{"formula": "stishovite (silicon(IV) oxide)", "sg": "P42/mnm", "case": "(110) surface, 6.0 Å film", "xc": "PBE+D3(BJ)", "VBM depth below vacuum [eV]": 8.1, "expt.": "SiO2 (amorphous): ionisation energy 9.4 eV"}
{"formula": "PbAuY(110) surface", "sg": "F-43m", "case": "14.3 Å film", "xc": "PBEsol", "surface energy σ [J/m²]": 1.2}
{"formula": "NiCoSi4", "sg": "Pmmn", "xc": "LDA", "density of states within about 0.4 eV of the Fermi energy [states/eV per atom]": 0.209}
{"formula": "ordered MoS0.75Se0.5Te0.75", "sg": "Pm", "xc": "PBE+D3(BJ)", "formation energy from the elements [eV/atom]": -0.6}
{"formula": "Ba2OS", "sg": "R-3m", "case": "neutral Ba-site vacancy, 28-atom cell", "xc": "PBEsol", "cell spin magnetic moment [Bohr magnetons]": 1.964, "largest local magnetic moment (spin contribution) [Bohr magnetons]": 0.183}
{"formula": "AlGaYN3", "sg": "Cm", "case": "substitutional Si impurity at the Ga site, 1 in 6", "xc": "LDA", "a [Å]": 5.715, "unit cell dimension b [Å]": 10.13, "c-axis length [Å]": 5.084, "⟨d⟩ from the doped site to its 4 NNs [Å]": 1.759, "volume change per atom [%]": -1.447}
{"formula": "GaAl5As6", "sg": "Pmm2", "case": "neutral As-on-Al antisite (site 3 of 3), 24-atom cell", "xc": "r2SCAN+D3(BJ)", "theoretical width of the largest electronic gap close to E_F [eV]": 0.362, "theoretical E_gap (HOMO-LUMO) [eV]": 0.230}
{"formula": "ordered Zr0.5Ti0.5Se2", "sg": "P2/m", "case": "free-standing 2D crystal, 2 layers", "xc": "LDA (VWN)", "remark": "doubtful", "density of states within about 0.2 eV of the Fermi energy [states/eV per atom]": 0.181}
{"formula": "RuZrBa2O6", "sg": "P4/mmm", "case": "substitutional Cs impurity at the Ba site, 1 in 8", "xc": "PBEsol", "density of states within about 0.4 eV of the Fermi energy [states/eV per atom]": 0.419, "spin polarization around the Fermi energy [%]": 0.20, "largest local magnetic moment (spin contribution) [Bohr magnetons]": 0.436}
{"formula": "Ga3AsN2", "sg": "Cmc21", "case": "neutral interstitial Ga, 36-atom cell, from the pure elements", "xc": "LDA", "remark": "doubtful: it includes the strain energy of another functional's geometry", "formation energy [eV]": 5.1}
{"formula": "ordered W0.5Mo0.5O3", "sg": "Pm", "case": "free-standing 2D crystal, 2 layers", "xc": "HSE06@PBE", "remark": "doubtful", "electron affinity χ [eV]": 6.5}
{"formula": "ordered As2Se1.5S1.5", "case": "free-standing 2D crystal", "xc": "PBEsol", "hole effective mass (harmonic mean over directions) [m0]": 0.506, "mixing energy relative to isostructural As2Se3 and As2S3 sheets [meV/atom]": 2.171}